DFT results

crystal	case	theory	longest C-O bond length in the molecule [Å]	largest displacement of an atom of the sheet [Å]	net spin moment [μB]
one CO2 molecule on free-standing monolayer h-BN with a triangular 16-atom hole (ten B and six N) whose 12 rim atoms are replaced by O	the relaxed defect's two sides differ, and one is called the upper, in its physisorption well on the way in from above	r2SCAN+rVV10	1.168	0.04	0.00